Calculated properties

We ran DFT (r2SCAN) on ordered Zr0.75Ti0.25O2 in Pc and found that its formation energy is -3.62 eV per atom.
We ran DFT (r2SCAN) on ScY3Ge3 in R3c and found that its net magnetic moment is 0.00 μB per atom.
We ran DFT (PBEsol) on HgAuBa4Sb2 in P4/mmm and found that its logarithmic mean energy of the phonons that couple is 5.9 meV, its London penetration depth without defects is 97 nm, its coherence length without defects is 111 nm, its spread of the superconducting gap over the Fermi surface is 36 % and its product of λ and the phonons' mean square energy is 40 meV².
We ran r2SCAN+rVV10 on Mg2CaAs2 in P-3m1 and found that its net magnetic moment is 0.00 μB per atom.